Calculations on HfRh3Al2 (P4/mmm) with DFT (r2SCAN) yield a Fermi-level density of states g(EF) in the presence of SOC of 0.34 per eV per atom and a cohesive energy per atom with spin-orbit coupling (SOC) of 5.89 eV/atom. Calculations on ScAuZn (P-62m) with DFT (r2SCAN) yield a Fermi-level density of states g(EF) in the presence of SOC of 0.62 per eV per atom. Calculations on Zr2Pt4Al3 (Cmce) with DFT (r2SCAN) yield a Fermi-level density of states g(EF) in the presence of SOC of 0.51 per eV per atom and a cohesive energy per atom with spin-orbit coupling (SOC) of 5.84 eV/atom. Calculations on Sc4InSnN (Cmcm) with DFT (r2SCAN) yield a Fermi-level density of states g(EF) in the presence of SOC of 0.10 per eV per atom. With DFT (r2SCAN), we obtain for Pd3Ag2Sb2 (R-3m) a Fermi-level density of states g(EF) in the presence of SOC of 0.21 per eV per atom. Calculations on TaPt5 (Cmmm) with DFT (r2SCAN) yield a Fermi-level density of states g(EF) in the presence of SOC of 0.68 per eV per atom and a cohesive energy per atom with spin-orbit coupling (SOC) of 6.09 eV/atom. Calculations on ordered YPt2Ge0.5Si1.5 (P-4m2) with DFT (r2SCAN) yield a Fermi-level density of states g(EF) in the presence of SOC of 0.43 per eV per atom. With DFT (r2SCAN), we obtain for Y3RhPt2In2Ge (Amm2) a Fermi-level density of states g(EF) in the presence of SOC of 0.54 per eV per atom. With DFT (r2SCAN), we obtain for Ba2Cu3AmO6 (P4/mmm) a Fermi-level density of states g(EF) in the presence of SOC of 0.24 per eV per atom. Calculations on SrLaPt2In4 (Amm2) with DFT (r2SCAN) yield a Fermi-level density of states g(EF) in the presence of SOC of 0.56 per eV per atom. With DFT (r2SCAN), we obtain for Ti4AuPN2 (P-6m2) a Fermi-level density of states g(EF) in the presence of SOC of 0.29 per eV per atom. Calculations on YAg2SnS4 (P2/m) with DFT (r2SCAN) yield a Fermi-level density of states g(EF) in the presence of SOC of 0.16 per eV per atom. With r2SCAN+rVV10, we obtain for Tl3MnSb2Se6 (C2/m) a Fermi-level density of states g(EF) in the presence of SOC of 0.38 per eV per atom. With DFT (r2SCAN), we obtain for Ba2ReO3N (Cmcm) a Fermi-level density of states g(EF) in the presence of SOC of 0.31 per eV per atom. Calculations on Ba4Mg3Au (P4/mmm) with DFT (r2SCAN) yield a Fermi-level density of states g(EF) in the presence of SOC of 0.94 per eV per atom. With DFT (r2SCAN), we obtain for BaMgAu2Al2 (P-3m1) a Fermi-level density of states g(EF) in the presence of SOC of 0.37 per eV per atom.